Density, by material and method

### half-Heusler MnNiSb (F-43m)
| source | value | notes |
|---|---|---|
| expt. | 7530 kg/m³, or 7.53 g/cm³ | C1_b half-Heusler |
| r²SCAN | 7.65 g/cm³ | calculated |
| GGA-PBE | 7.578 g/cm³ | calculated |
| GGA-PBEsol | 7.933 g/cm³ | calculated |
| r²SCAN+rVV10 | 7.75 g/cm³ | calculated |

### Ag2Te (P21/c)
| source | value | notes |
|---|---|---|
| expt. | 8.4 g/cm³ | hessite, calculated from X-ray cell |
| expt. | 8.5 g/cm³ | hessite |
| expt. | 8.41 g/cm³ | α, monoclinic |
| expt. | 8.35 g/cm³ | - |
| GGA-PBE | 7.29 g/cm³ | calculated |
| HSE06 | 7.23 g/cm³ | calculated |

### Cs3MnCl5 (I4/mcm)
| source | value | notes |
|---|---|---|
| expt. | 3.3 g/cm³ | Cs3CoCl5 type, X-ray density |
| r²SCAN | 3.299 g/cm³ | calculated |
| r²SCAN+U+rVV10 | 3.44 g/cm³ | calculated |
| r²SCAN+U | 3.28 g/cm³ | calculated |
| GGA-PBE | 3.13 g/cm³ | calculated |
| r²SCAN+rVV10 | 3.46 g/cm³ | calculated |

### UTeO5 (Pbcm)
| source | value | notes |
|---|---|---|
| expt. | 6.916 g/cm³ | schmitterite, X-ray density from cell |
| expt. | 6.878 g/cm³ | schmitterite |
| r²SCAN+rVV10 | 7.61 g/cm³ | calculated |

### Ca2PbSi3O9 (P-1)
| source | value | notes |
|---|---|---|
| expt. | 4.31 g/cm³ | margarosanite |
| r²SCAN+rVV10 | 4.42 g/cm³ | calculated |
| r²SCAN | 4.35 g/cm³ | calculated |

### stishovite (SiO2) (P42/mnm)
| source | value | notes |
|---|---|---|
| expt. | 4.29 g/cm³ | stishovite, from X-ray cell |
| expt. | 4.2874 g/cm³ | stishovite, 298 K, X-ray diffraction |
| expt. | 4.28 g/cm³ | stishovite, 298 K, crystallographic |
| expt. | 4.289 g/cm³ | stishovite |
| HSEsol | 4.36 g/cm³ | calculated |
| r²SCAN | 4.27 g/cm³ | calculated |
| r²SCAN+rVV10 | 4.29 g/cm³ | calculated |
| PBE0 | 4.29 g/cm³ | calculated |
| GGA-PBE | 4.133 g/cm³ | calculated |
| HSE06 | 4.29 g/cm³ | calculated |
| GGA-PBEsol | 4.228 g/cm³ | calculated |
| LDA | 4.308 g/cm³ | calculated |

### Sr4OCl6 (P63mc)
| source | value | notes |
|---|---|---|
| expt. | 3.47 g/cm³ | hexagonal, X-ray density |
| expt. | 3.44 g/cm³ | hexagonal, directly measured density |
| r²SCAN+rVV10 | 3.48 g/cm³ | calculated |
| r²SCAN | 3.41 g/cm³ | calculated |

### orthorhombic DyAlO3
| source | value | notes |
|---|---|---|
| expt. | 7.702 g/cm³ | perovskite, from unit-cell volume |
| GGA-PBEsol | 7.772 g/cm³ | calculated |
| GGA-PBE | 7.56 g/cm³ | calculated |
| r²SCAN | 7.78 g/cm³ | calculated |
| SCAN | 7.84 g/cm³ | calculated |
| r²SCAN0 | 7.92 g/cm³ | calculated |
| HSE06 | 7.8 g/cm³ | calculated |
| r²SCAN+rVV10 | 7.83 g/cm³ | calculated |
| PBE0 | 7.79 g/cm³ | calculated |